Relaxed structures from a DFT study of CFO adsorbed on Ir(100)

They can include metastable forms and reference structures, such as a clean host or a free molecule. Learned potentials proposed many of the starting structures, and made any amorphous part.

A slab (CFIr80O), relaxed in rev-vdW-DF2 with the first 48 atoms held:
83
Lattice="10.9144 0 0 0 10.9144 0 0 0 25" pbc="T T F"
Ir 0 0 6
Ir 2.729 0 6
Ir 5.457 0 6
Ir 8.186 0 6
Ir 0 2.729 6
Ir 2.729 2.729 6
Ir 5.457 2.729 6
Ir 8.186 2.729 6
Ir 0 5.457 6
Ir 2.729 5.457 6
Ir 5.457 5.457 6
Ir 8.186 5.457 6
Ir 0 8.186 6
Ir 2.729 8.186 6
Ir 5.457 8.186 6
Ir 8.186 8.186 6
Ir 1.364 1.364 7.929
Ir 4.093 1.364 7.929
Ir 6.822 1.364 7.929
Ir 9.55 1.364 7.929
Ir 1.364 4.093 7.929
Ir 4.093 4.093 7.929
Ir 6.822 4.093 7.929
Ir 9.55 4.093 7.929
Ir 1.364 6.822 7.929
Ir 4.093 6.822 7.929
Ir 6.822 6.822 7.929
Ir 9.55 6.822 7.929
Ir 1.364 9.55 7.929
Ir 4.093 9.55 7.929
Ir 6.822 9.55 7.929
Ir 9.55 9.55 7.929
Ir 0 0 9.859
Ir 2.729 0 9.859
Ir 5.457 0 9.859
Ir 8.186 0 9.859
Ir 0 2.729 9.859
Ir 2.729 2.729 9.859
Ir 5.457 2.729 9.859
Ir 8.186 2.729 9.859
Ir 0 5.457 9.859
Ir 2.729 5.457 9.859
Ir 5.457 5.457 9.859
Ir 8.186 5.457 9.859
Ir 0 8.186 9.859
Ir 2.729 8.186 9.859
Ir 5.457 8.186 9.859
Ir 8.186 8.186 9.859
Ir 1.364 1.367 11.819
Ir 4.09 1.364 11.816
Ir 6.824 1.364 11.816
Ir 9.551 1.368 11.819
Ir 1.363 4.092 11.838
Ir 4.091 4.092 11.815
Ir 6.823 4.092 11.815
Ir 9.551 4.092 11.838
Ir 1.352 6.807 11.834
Ir 4.091 6.828 11.809
Ir 6.823 6.828 11.809
Ir 9.562 6.807 11.834
Ir 1.364 9.552 11.814
Ir 4.094 9.553 11.817
Ir 6.821 9.553 11.817
Ir 9.55 9.552 11.814
Ir 5.457 0.002 13.638
Ir 2.743 2.727 13.64
Ir 5.457 2.728 13.635
Ir 8.171 2.727 13.64
Ir 2.754 5.466 13.633
Ir 5.457 5.46 13.633
Ir 8.161 5.466 13.633
Ir 0 8.213 13.64
Ir 2.729 8.19 13.638
Ir 5.457 8.186 13.635
Ir 8.185 8.19 13.638
Ir 0 10.912 13.639
Ir 2.73 10.912 13.639
Ir 8.184 10.912 13.639
Ir -0.001 2.697 13.742
Ir 0 5.527 13.724
C 10.911 3.502 15.539
O 10.908 4.742 15.725
F 10.912 2.775 16.661

A slab (CFIr80O), relaxed in rev-vdW-DF2 with the first 48 atoms held:
83
Lattice="10.9144 0 0 0 10.9144 0 0 0 25" pbc="T T F"
Ir 0 0 6
Ir 2.729 0 6
Ir 5.457 0 6
Ir 8.186 0 6
Ir 0 2.729 6
Ir 2.729 2.729 6
Ir 5.457 2.729 6
Ir 8.186 2.729 6
Ir 0 5.457 6
Ir 2.729 5.457 6
Ir 5.457 5.457 6
Ir 8.186 5.457 6
Ir 0 8.186 6
Ir 2.729 8.186 6
Ir 5.457 8.186 6
Ir 8.186 8.186 6
Ir 1.364 1.364 7.929
Ir 4.093 1.364 7.929
Ir 6.822 1.364 7.929
Ir 9.55 1.364 7.929
Ir 1.364 4.093 7.929
Ir 4.093 4.093 7.929
Ir 6.822 4.093 7.929
Ir 9.55 4.093 7.929
Ir 1.364 6.822 7.929
Ir 4.093 6.822 7.929
Ir 6.822 6.822 7.929
Ir 9.55 6.822 7.929
Ir 1.364 9.55 7.929
Ir 4.093 9.55 7.929
Ir 6.822 9.55 7.929
Ir 9.55 9.55 7.929
Ir 0 0 9.859
Ir 2.729 0 9.859
Ir 5.457 0 9.859
Ir 8.186 0 9.859
Ir 0 2.729 9.859
Ir 2.729 2.729 9.859
Ir 5.457 2.729 9.859
Ir 8.186 2.729 9.859
Ir 0 5.457 9.859
Ir 2.729 5.457 9.859
Ir 5.457 5.457 9.859
Ir 8.186 5.457 9.859
Ir 0 8.186 9.859
Ir 2.729 8.186 9.859
Ir 5.457 8.186 9.859
Ir 8.186 8.186 9.859
Ir 1.364 1.372 11.816
Ir 4.094 1.362 11.813
Ir 6.821 1.364 11.816
Ir 9.548 1.363 11.813
Ir 1.364 4.096 11.824
Ir 4.1 4.084 11.811
Ir 6.821 4.095 11.822
Ir 9.541 4.083 11.809
Ir 1.363 6.835 11.812
Ir 4.094 6.813 11.817
Ir 6.822 6.815 11.818
Ir 9.548 6.813 11.816
Ir 4.078 9.535 11.835
Ir 9.563 9.537 11.835
Ir 1.363 9.561 11.822
Ir 6.821 9.552 11.812
Ir 2.731 0.017 13.638
Ir 5.458 0.002 13.639
Ir 8.184 0.003 13.639
Ir 10.911 0.019 13.638
Ir 2.734 2.726 13.639
Ir 5.456 2.728 13.637
Ir 8.187 2.728 13.637
Ir 10.909 2.728 13.639
Ir 5.455 5.45 13.642
Ir 8.191 5.449 13.641
Ir 5.476 8.184 13.636
Ir 8.168 8.185 13.635
Ir 0.012 5.473 13.703
Ir 2.715 5.474 13.701
Ir 2.793 8.209 13.691
Ir 10.849 8.21 13.692
C 1.362 6.233 15.105
O 1.366 7.609 15.195
F 1.363 5.717 16.353
